When B at the symmetric tilt GB in hcp Ru with boundary plane (20-21) and tilt axis [1-210] (with 1.39 solute atoms per square nanometre) is calculated with RPBE (remark: the same calculation in r2SCAN missed its lab check), the segregation energy from its most stable site in bulk Ru (negative if bound) (most stable site) is -1.45 eV.